gaseous Ni(OAc)2, name: bis(acetato)nickel; B2GP-PLYP-D3(BJ)//ωB97X-D3(BJ) (remark: not checked against measurements; a ground state's spin is unsure; an electronic state is unsure); vertical ionization energy 10.62 eV
gaseous SbH2Ph, name: dihydrido(phenyl)antimony; ωB97M-V//ωB97X-D3(BJ) (remark: not checked against measurements); vertical ionization energy 9.10 eV; adiabatic ionization energy 8.35 eV
gaseous Cu(allyl), name: (allyl)copper; PBE0-D3(BJ)//ωB97X-D3(BJ) (remark: not checked against measurements); vertical ionization energy 7.70 eV; adiabatic ionization energy 7.26 eV; vertical electron affinity 0.61 eV; adiabatic electron affinity (the anion is rearranged) 0.68 eV; anion vertical detachment energy (the anion is rearranged) 0.71 eV
gaseous GeF3I, name: trifluoroiodogermane; ωB97M-V//ωB97X-D3(BJ); vertical ionization energy 11.00 eV
gaseous IrH2F, name: fluorodihydridoiridium; ωB97M-V//ωB97X-D3(BJ) (remark: not checked against measurements); vertical ionization energy 9.60 eV; adiabatic ionization energy 9.48 eV; vertical electron affinity 0.94 eV; adiabatic electron affinity 2.27 eV; anion vertical detachment energy 2.48 eV
gaseous HfCl3(OMe), name: trichloro(methoxo)hafnium; PBE0-D3(BJ)//ωB97X-D3(BJ) (remark: not checked against measurements); vertical ionization energy 10.83 eV; adiabatic ionization energy 10.44 eV; adiabatic electron affinity 0.60 eV; anion vertical detachment energy 2.09 eV
gaseous SiH2F, name: fluorosilyl radical; PBE0-D3(BJ)//ωB97X-D3(BJ) (remark: not checked against measurements); vertical ionization energy 9.21 eV; vertical electron affinity 0.81 eV; anion vertical detachment energy 1.89 eV
gaseous SiCl2(CO), name: carbonyldichlorosilicon; r2SCAN-D4//ωB97X-D3(BJ) (remark: not checked against measurements); vertical ionization energy 9.29 eV; adiabatic ionization energy 8.28 eV; vertical electron affinity 0.68 eV; adiabatic electron affinity 1.75 eV; anion vertical detachment energy 1.97 eV
gaseous BH2(OEt), name: ethoxyborane; B2GP-PLYP-D3(BJ)//ωB97X-D3(BJ) (remark: not checked against measurements); vertical ionization energy 11.30 eV; adiabatic ionization energy 10.19 eV
gaseous WF4(NH2), name: amidotetrafluorotungsten; PBE0-D3(BJ)//ωB97X-D3(BJ) (remark: not checked against measurements); vertical ionization energy 8.92 eV; adiabatic ionization energy 8.45 eV; vertical electron affinity 0.90 eV; adiabatic electron affinity 1.39 eV; anion vertical detachment energy 2.14 eV
gaseous GeCpCl3, name: trichloro(cyclopentadienyl)germane; PBE0-D3(BJ)//ωB97X-D3(BJ) (remark: not checked against measurements); vertical ionization energy 8.81 eV; adiabatic ionization energy 8.43 eV; vertical electron affinity 0.45 eV; adiabatic electron affinity 1.51 eV; anion vertical detachment energy 3.11 eV
gaseous PCl2(NHtBu), name: (tert-butylamino)dichlorophosphine; r2SCAN-D4//ωB97X-D3(BJ) (remark: not checked against measurements); vertical ionization energy 8.99 eV; adiabatic electron affinity (the anion is in loosely held pieces) 1.22 eV; anion vertical detachment energy (the anion is in loosely held pieces) 3.58 eV